First-principles data

We ran r2SCAN on a dilute Co solute in ScHf4N5 in R-3m and found that its misfit volume of Co is -2.4 Å^3.